Simulation summary

Task: estimate the optB88-vdW//r2SCAN+rVV10 result for the reaction RuO4 → RuO3* + O* at a full inhibitor layer of pivalic acid (bound by tBuCOOH → C5H9O2* + ½ H2; 3.8 per nm²), less one molecule per cell, on clean Ru(0001) (simulation cell cross-section 1.57 nm²) (remark: not checked against measurements; other bonds change too).
Answer: ΔE_rxn (separated reactants → adsorbed products) -4.78 eV